First-principles data

α-cristobalite SiO2(101) with 4.9 Si-CH3 per nm², C atom (in C4F6; bonded to 2 C and F) of reacted hexafluorobutadiene (turned into C5H3F6 (with CH3 from the slab, on Si)), coverage 0.61 per nm²
functional: HSE06 ΔSCF on r2SCAN+rVV10 geometries
remark: its lab check passed, but had no case like this; other products may be lower
core-level C 1s binding energy (from the vacuum level of the adsorbate-free surface, calibrated to one measured line): 292.72 eV